Calculated properties

With DFT-PBEsol, we obtain for a NaCl-type MgO–BeO superlattice with (001) orientation (7 and 1 cation planes in turn, stress-free) (remark: not checked against measurements) a formation energy from 0.875 MgO (rock salt) + 0.125 BeO (wurtzite) of 144.4 meV per formula unit.